First-principles data

The initial uptake of methoxo(methyl)bis(methylcyclopentadienyl)hafnium with no inhibitor on Si(100)-(2×1), with one NH2 and one H on each dimer, and every NH2 on the same side of the row versus amorphous SiO2 with 4.1 OH per nm² (precursor at 10 Pa) was studied in transition-state theory on HSE06-D3(BJ)//r2SCAN+rVV10 (no better than guessing on published processes) (remark: r2SCAN+rVV10 missed its lab check on sticking probabilities; first steps on ideal surfaces, not a film's selectivity; one patch of a glass that a learned potential made; the reference surface relaxed to a lower form; the slab has a lower form; this approach missed its lab check on selectivity), where its log₁₀(rA/rB) with A = nitrided Si and B = SiO₂ at 150 °C equals -10.6, its log₁₀(rA/rB) with A = nitrided Si and B = SiO₂ at 250 °C equals -9.8 and its log₁₀(rA/rB) with A = nitrided Si and B = SiO₂ at 350 °C equals -8.4.